Computed values

Within MACE-MPA-0 (machine-learned potential), spinel In2ZnO4 in Fd-3m is found to have a ΔHf of -1.67 eV/atom.
cubic RuNiAl2 in Fm-3m was studied in GGA-PBEsol, where its ΔHf equals -0.67 eV/atom.